Within rev-vdW-DF2//r2SCAN+rVV10, the etch step (*N)2Si(OH)2 + HF(g) → (*N)SiF(OH)2 + *NH (HF breaking the Si-N back bond; once the site has reacted with 1 H2O; the site also has a dative bond to *NH2) on β-Si3N4(0001) with 6.0 NH2 and 6.0 NH per nm² (1.50 nm² cell) (remark: r2SCAN+rVV10 missed its lab check on barriers; a higher saddle may lie on the way; a lower path may exist; includes the relief of any strain from the step before; other bonds change too) is found to have a back-reaction barrier of 2.20 eV.
Within transition-state theory on rev-vdW-DF2//r2SCAN+rVV10, the ligand transfer F* + AlCl2(CH3) → Cl* + AlFCl(CH3), which hands Cl to a top Sn atom (originally bonded to 6 F) on (001)-oriented SnF4 surface (1.65 nm² slab cell) (remark: r2SCAN+rVV10 missed its lab check on barriers; a higher saddle may lie on the way; the products lie above the transition state) is found to have a log10 k (k in s⁻¹) at 150 °C, starting from the adsorbed state of 8.3, a log10 k (k in s⁻¹) at 250 °C, starting from the adsorbed state of 9.1 and a log10 k (k in s⁻¹) at 350 °C, starting from the adsorbed state of 9.7.
gaseous FeS2 (name: iron disulfide) was studied in G0W0@ωB97X-D3(BJ)//ωB97X-D3(BJ) (remark: not checked against measurements; a ground state's spin is unsure; spin-contaminated), where its EB of occupied level 13 (numbered from the HOMO, degenerate levels grouped) equals 20.5 eV, its EB of occupied level 14 (numbered from the HOMO, degenerate levels grouped) equals 21.0 eV and its EB of occupied level 15 (numbered from the HOMO, degenerate levels grouped) equals 21.7 eV.
the intermediate in the aqueous oxidation of the Si-H bond of SiH2(SiH3)-H (a cluster model of silicon) by H2O2 with NH3 (3 further explicit waters, etchant at 1 mol/L, its parts already together, multistep oxidation; at this point: adduct) was studied in ωB97M-V/SMD//B3LYP-D4, where its bond order (Wiberg) of the Si–H linkage to the departing fragment equals 0.90, its net atomic charge of the silicon centre from intrinsic atomic orbitals equals 0.51 e, its IAO atomic charge on the departing H atom equals -0.18 e and its Si-O WBO (newly formed bond) equals 0.29.